DFT results

SevenNet-l3i5 (machine-learned potential) run on Ta4NiCo (I422), +0.5% uniaxial strain along [001] finished: V/N = 15.7 A^3/atom